First-principles data

Task: estimate the rev-vdW-DF2//r²SCAN+rVV10 result for the etch step (*O)3SiBr + HF(g) + H2O(g) → (*O)3SiF + HBr(g) + H2O(g) (HF replacing Br, with H2O as the proton's relay) on α-cristobalite SiO₂(101) slab terminated by 4.9 single Si–OH groups per nm² of surface (cell area 1.63 nm²) (remark: r2SCAN+rVV10 missed its lab check on barriers; a higher saddle may lie on the way; a lower path may exist; the saddle covers only part of the step).
Answer: activation barrier (from the adsorbed state) 1.31 eV, transition-state energy (relative to the separated reactants) 0.00 eV and reverse barrier (from an intermediate) 1.36 eV

Q: What does HSE06-D3(BJ)//r²SCAN+rVV10 give for the reaction SiMe3(NMe2) → SiMe3* + NMe2* (opening one of the surface's Si-Si bonds; SiMe3(NMe2) = (dimethylamino)trimethylsilane) on Si(100)-2×1:H, with a single H on every dimer atom (surface cell area 1.18 nm²) (remark: r2SCAN+rVV10 missed its lab check on barriers)?
A: The activation barrier (from the adsorbed state) is 2.03 eV and the transition-state energy (relative to the separated reactants) is 1.48 eV.